Calculated properties

Q: What does PBEsol on HSE06 geometries give for a Zr monovacancy neighboring a W dopant on a Hf site in ordered Hf0.5Zr0.5O2 in #7 (polar orthorhombic phase, Hf and Zr in alternate (001) planes, charge -3, spin 1/2, about C1 symmetry, nucleus: W with 7 O at 1.77 to 2.50 Å, part of the defect and with the most spin)?
A: The Voronoi spin population of the atom is 0.687 electrons.

Q: What does r2SCAN+rVV10 give for the band of the C-H stretch of CH3 bonded to N (the higher in wavenumber of 2 such; 2 modes per cell) at the reacting site after the step SiMe3(NMe2) → SiMe3* + NMe2* on bare Mo(110) (1.1 nm² cell) (remark: such values missed their lab check in r2SCAN+rVV10; the product may have lower forms)?
A: The intensity-weighted harmonic frequency ΣI_iω_i/ΣI_i is 2967 1/cm, the Morse-estimated fundamental ν01 is 2822 1/cm and the vibrational wavenumber in the harmonic approximation with hydrogen exchanged for deuterium is 2183 1/cm.

Task: estimate the transition-state theory on r2SCAN+rVV10 result for the reaction SiH3* → SiH2* + H* (further dissociation; following SiH3(NiPr2) → SiH3* + NiPr2*; the grafted Si is bonded to one O of the surface) on bare m-HfO2(-111) (in-plane supercell area of 1.31 nm²) (remark: not checked against measurements).
Answer: log₁₀[k(100 °C)/s⁻¹] for the barrier-crossing step 1.6, log₁₀[k(200 °C)/s⁻¹] for the barrier-crossing step 3.7, log₁₀[k(300 °C)/s⁻¹] for the barrier-crossing step 5.1 and log₁₀[k(400 °C)/s⁻¹] for the barrier-crossing step 6.1

Task: estimate the r2SCAN result for Pt diffusion via vacancies in hexagonal NbN in #187 (N-site substitutional–vacancy pair, vacancy also on the N site) (remark: this method missed its lab check).
Answer: activation energy for diffusion with a frozen-in vacancy concentration 3.01 eV

Task: estimate the r2SCAN + harmonic transition-state theory result for a near-interface Si dangling bond backed by three C, SiO2 on 4H-SiC(11-20) (0.8 Å into the 4H-SiC from interface 1, total charge 0, reaction: Si-H + H2O → Si-OH + H2) (remark: one path at one site in one model; more than one step, with one saddle converged; the reactants have a lower arrangement; only H's modes are counted; no tunnelling; not checked against measurements).
Answer: forward-rate isotope ratio, H over D, at T = 125 °C 4.3 and forward-rate isotope ratio, H over D, at T = 400 °C 2.6

Task: estimate the LAK on r2SCAN geometries result for an O atom (bonded to 2 Ga and 1 Zn at 1.84 to 1.96 Å) (the lower in coupling of 2 such) in gallium zinc oxide (amorphous, 2 Ga per 1 Zn) (pristine, quenched model 8) (remark: such values missed their lab check; a learned potential made the glass).
Answer: ¹⁷O quadrupole coupling C_Q (eQV_zz/h) 2.42 MHz

Task: estimate the rev-vdW-DF2 result for HCHO* dissociation to HCO* and H* on the PhEt-covered Ru(0001) surface (1.3 PhEt/nm²) (1.59 nm² cell, PhEt: ethylbenzene) (remark: this method missed its lab check on clean surfaces' barriers; any barrier to entering the layer is left out).
Answer: transition-state level on the energy profile, with the gas-phase reactant as zero -1.32 eV

Task: estimate the HSE06 result for the Ta interstitial in α-Al2O3 (in the lowest-energy configuration along its migration path) (remark: a rival form or path lies close; not checked against measurements).
Answer: ΔV_rel (q = +2, EF = EV) 23.5 Å3 and relaxation volume in charge state +2 with the Fermi level at the conduction band minimum 39.9 Å3

Task: estimate the PBEsol on r2SCAN geometries result for one impact of a neutral 50 eV Ar atom on α-quartz SiO2(0001) with 9.7 geminal silanols per nm² after 6.3 OH per nm² were exchanged for Cl (incident along the surface normal, on a trajectory passing 1.52 Å from the Cl atom 0.7 Å above the top and 1.33 Å from the O atom 2.2 Å below the top, substrate at 0 K) (remark: not checked against measurements; one trajectory, not a mean).
Answer: permanent energy change from the Ar impact (relaxed slab with the Ar and any ejected species at rest, vs. untouched slab and free projectile) 3.48 eV

Q: What does r2SCAN+rVV10 give for an Ir dopant on a Pb site in rock-salt PbSe?
A: The shortest Ir–Se separation, defect charge +1 is 2.56 angstrom and the off-center distance of the Ir dopant, charge state +1 is 0.01 angstrom.

Q: What does ωB97M-V/SMD//B3LYP-D4 with no outer waters give for [Ge(C9H6NO)(OH)5]2- in aqueous media (octahedral, singlet, ligand bound by 1 phenolic O; ligand, in any protonation state: 8-hydroxyquinolinate)?
A: The Wiberg bond order from Ge to the ligand's phenolic O is 0.41, the lowest Ge–hydroxide bond order (Wiberg) is 0.55 and the maximum Ge–OH Wiberg bond index is 0.59.

Q: What does PBEsol at r2SCAN's lattice give for a Zn dopant on a Ga site neighboring a N dopant on an As site in cubic GaAs (charge -1, C3v symmetry, local vibrational mode: the highest of 2, 2-fold degenerate)?
A: The ω_harm (64-site cell, 1 k-point) is 482 1/cm.

Q: What does LAK on r2SCAN geometries give for an O atom (bonded to 3 Ga; 3.89 Å from the defect) at interstitial H (charge -1; as a hydroxyl; nearest metals Ga at 2.3 Å, Ga at 2.3 Å, Ga at 2.4 Å, Ga at 2.5 Å and Ga at 2.9 Å) in amorphous Ga2O3 (remark: such values missed their lab check; a learned potential made the glass; metals trap two of the electrons; includes a lasting rearrangement of the glass)?
A: The ¹⁷O quadrupole coupling C_Q (eQV_zz/h) is 5.09 MHz.

Task: estimate the r2SCAN result for O migration by the interstitial mechanism in ZrSi2 in Cmcm (at the highest saddle for diffusion in three dimensions, O next to 1 Si and 2 Zr).
Answer: lower vibrational energy ħω of O perpendicular to the migration path (host atoms fixed) 67 meV and higher O vibrational frequency ħω normal to the jump path in a rigid host lattice 80 meV

Task: estimate the PBE0-D3(BJ)/SMD//B3LYP-D4 result for the aqueous cleavage of the Si-Si bond of Si(OH)3-Si(OH)3 (a cluster model of silicon) by water (3 further explicit waters, in pure water, an alternative to the lowest path found, associative path) (remark: this method missed its lab check).
Answer: free energy of activation ΔG_act (25 °C, max. rise from reactants or any prior minimum) 118.2 kJ/mol

Task: estimate the r2SCAN ΔSCF on r2SCAN+rVV10 geometries result for an N atom (bonded to 2 C and Ta, and to Ga of the surface) of intact adsorbed Ta(NMe2)5 on amorphous InGaZnO4 with 6.9 OH per nm² (coverage 0.86 per nm²) (remark: not checked against measurements; one small patch, and a learned potential made the glass; the surface is metastable, as it has a lower form; at best metastable, as a reacted form is lower).
Answer: nitrogen 1s core-level binding-energy shift relative to N bonded to 2 C and Ta in gaseous Ta[N(CH3)2]5, mean of 5 atoms of this kind 0.08 eV, initial-state part of the N 1s shift relative to N bonded to 2 C and Ta in gaseous Ta(NMe2)5, a mean over 5 such atoms 0.93 eV and final-state contribution to the N 1s core-level shift vs. N bonded to 2 C and Ta in gas-phase Ta(NMe2)5, averaged over 5 such atoms -0.85 eV

Task: estimate the HSE06-D3(BJ)//r2SCAN+rVV10 result for a neutral Se atom on Ge's site in chlorine-covered germanium (110) surface (A = 1.36 nm² per surface cell) (remark: r2SCAN+rVV10 missed its lab check; includes the strain of a crowded layer; the dopant has lost some of that site's bonds).
Answer: subsurface segregation energy from layer 6 to layer 2, negative if favored -1.04 eV

Q: What does DD-PBE0 on HSE06 geometries give for an O monovacancy neighboring a Zr dopant on a La site in A-type La2O3 (charge 0, spin 1/2, on the O site with 4 La at a mean 2.39 Å, about Cs symmetry, nucleus: La with 6 O at 2.37 to 2.78 Å, 3.51 Å from the atom with the most spin, mean of 2 alike) (remark: hardly checked against measurements for such a metal; this charge is never the stable one; the orbital term is left out, and may be large; the isotropic part lacks core polarization)?
A: The ¹³⁹La Fermi contact hyperfine coupling is 27.5 MHz and the ¹³⁹La dipolar hyperfine term A_dip (A∥ = A_iso + 2A_dip) is -5.34 MHz.

Task: estimate the HISS result for an Ag dopant on an In site in bixbyite In2O3 (6-coordinate In site, mean In–O bond length 2.19 Å, spin-only moments 1 μB (charge +1) and 0 μB (charge 0), charge +1 in a higher-lying local minimum) (remark: this method missed its lab check).
Answer: charge-state transition level (0/+1) referenced to the VBM 1.02 eV and charge-state transition level (0/+1) under the CBM 2.52 eV

Q: What does ωB97X-D3(BJ) give for the gas-phase proton-transfer reaction BCl2NH2 + NH3 → BCl(NH2)2 + HCl?
A: The reaction entropy ΔSr (298 K, 1 bar) is -4.4 J/(mol K) and the zero-point energy correction to the reaction enthalpy is -5.9 kJ/mol.

Task: estimate the binary-encounter-Bethe (BEB) theory on G0W0 levels//ωB97X-D3(BJ) result for gaseous InMe2(SMe) (name: (methanethiolato)dimethylindium) (remark: this method missed its lab check).
Answer: maximum total electron-impact ionization cross section 18.7 Å²

Q: What does HSE06-D3(BJ)//r2SCAN+rVV10 give for the ligand transfer F* + SiHCl3 → Cl* + SiHFCl2, which hands Cl to a top Zn atom (originally bonded to 4 F and 1 O) on fluorinated w-ZnO(10-10) (11.9 F/nm²) (surface area of 1.34 nm² per cell) (remark: not checked against measurements; the surface is metastable, as it has a lower form)?
A: The energy of the most strongly bound state found relative to the separated reactants is -1.65 eV.

Task: estimate the harmonic transition-state theory on RPBE//rev-vdW-DF2 result for the reaction RuF* → Ru* + F* on Ru/Si-terminated CsCl-type RuSi(110) precovered with 14.4 Ru per nm² (in-plane cell area 0.97 nm²) (remark: the surface itself rearranges; the program warned about an electronic state).
Answer: log10 of the forward rate constant in s⁻¹ at 200 °C 2.3, log10 of the forward rate constant in s⁻¹ at 300 °C 4.1, log10 of the forward rate constant in s⁻¹ at 400 °C 5.4 and log10(k_rev/s⁻¹) at 300 °C, per site at unit coverages 6.1

Q: What does r2SCAN+rVV10 give for initially bare Cu2O(111), after adsorbing 7.3 HCl per nm² (1.24 nm² cell) (remark: a rebuilt layer, which a real surface needn't reach)?
A: The mean q_Bader(Cu) before modification, lifted surface Cu bonded to 3 added Cl atoms is 0.63 e, the post-modification mean Bader charge, lifted surface Cu bonded to 3 added Cl is 0.55 e, the average length of the intact Cu–Cu back bonds before surface modification, for a lifted surface Cu that binds 3 added Cl is 2.703 angstrom and the post-modification mean bond distance of intact back bonds to Cu for lifted surface Cu coordinated by 3 added Cl is 2.802 angstrom.

Task: estimate the r2SCAN result for a free-standing 0.79 nm diameter [100] nanowire of RhSi in Pnma (20 atoms per repeat, as Rh10Si10, in a competing spin state with moments of up to 0.13 μB that sum to 0.24 μB) (remark: partly reconstructed from the ideal cut).
Answer: ΔE per 20-atom cell with respect to the non-spin-polarized state 0.004 eV

Q: What does optB88-vdW//rev-vdW-DF2 give for the cyclo[CCCHCHCH] surface species on platinum (111) (remark: the same calculation in rev-vdW-DF2 missed its lab check)?
A: The formation energy referenced to gas-phase CH4 and H2 is 6.36 eV.

Task: estimate the r2SCAN result for an H interstitial near the SiO2/GaN(1-100) interface (3.3 Å into the amorphous SiO2 from interface 1, bonded to 1 O at charge +1, bonded to 1 Si at charge -1, Fermi level at the VBM of GaN, against H2 molecules) (remark: one site in one model; its depth differs with its charge; not checked against measurements).
Answer: E_f (q = +1) -1.83 eV

Task: estimate the DD-r2SCAN result for a Cu dopant on a Ti site in rutile TiO2 (M_tot = 5 μ_B at q = +2, M_tot = 4 μ_B at q = +1, metastable state at q = +1) (remark: the same atoms are lower as another defect; depends on the cell's size).
Answer: total mass-weighted distortion ΔQ (+2/+1) 3.19 amu^½ Å and max. atomic displacement, +2/+1 0.21 angstrom

Task: estimate the r2SCAN result for tetragonal IrO2 in #136 (rutile-type, (010)[001] shear, all other stress components relaxed) (remark: run without spin, though a magnetic state lies lower at the highest stress; past the peak, where the crystal may have given way).
Answer: energy increase ΔE relative to the unsheared crystal at 42.9% shear strain 748.5 meV per atom

Task: estimate the r2SCAN + T-matrix and Boltzmann transport result for a Co dopant on an Al site in wurtzite AlN in #186 (orientation-averaged, defect charge +1, spin moment 5 μB, concentration 1·10²⁰ cm⁻³, neglecting scattering by free electrons and holes) (remark: this method missed its lab check on dopants that give free carriers; the defect's scattering is probably a little low; leaves out scattering by the defect's spin or reorientation).
Answer: phonon heat conductivity at a temperature of 200 K 303 W m⁻¹ K⁻¹, phonon heat conductivity at a temperature of 400 K 140 W m⁻¹ K⁻¹ and phonon heat conductivity at a temperature of 600 K 94.8 W m⁻¹ K⁻¹

Task: estimate the r2SCAN result for Ir-site Ta in amorphous Ir45Ta55 (unweighted average over sites) (remark: a learned potential made the glass).
Answer: net atomic charge of Ta from Bader analysis 0.85 e, QTAIM atomic volume of Ta 14.4 Å3, Ta magmom 0 μB and d_min(Ta–X), X = any neighbouring atom 2.58 angstrom

Task: estimate the r2SCAN result for a P antisite on the Ga site in cubic GaP (spin state with total moment 1 μB for defect charge +1 and 0 μB for defect charge 0) (remark: such values missed their lab check).
Answer: reorganization energy in charge state 0, from the optimized geometry of charge state +1 0.26 eV